Calculated properties

## tetragonal PtRuNb2 [P4/mmm, No. 123]
MACE-MPA-0 (machine-learned potential) results
VRH shear modulus G: 63.68 GPa
isotropic Young's modulus in the Voigt–Reuss–Hill (VRH) scheme: 172.4 GPa
elastic constant C11: 283.4 GPa
elastic constant C12: 122.6 GPa
elastic constant C13: 163.1 GPa
elastic constant C33: 321.4 GPa

## Sr2ZrNbO6 [P4/mmm]
SevenNet-0 (machine-learned potential) results
remark: without LO-TO splitting
highest Γ-point phonon frequency: 692 cm⁻¹

## monoclinic ZnMgSi2N4 [Pc, No. 7], uniaxially strained by +2.4% along [010]
PET-OMat-S (machine-learned potential) results
E(ε) − E(0): 5.318 meV atom⁻¹
axial stress under uniaxial loading (tensile positive): 6.667 GPa

## tetragonal MoW3Se12 [P4, No. 75], at 4 GPa
PET-MAD-S 1.6+D3(BJ) (machine-learned potential) results
mean atomic volume: 24.0 Å³ per atom